DFT results

## single interstitial Pt atom in a-Zr$_{41}$Si$_{11}$N$_{48}$, relaxed from the largest voids, mean over sites
r2SCAN meta-GGA results
remark: a learned potential made the glass
net atomic charge of Pt at its resting site from Bader analysis: -1.44 e
volume enclosed by the zero-flux surfaces around Pt at its equilibrium site: 25.9 Å3
Pt magnetic moment at the energy minimum: 0 Bohr magnetons
shortest interatomic distance from Pt after relaxation: 2.38 angstrom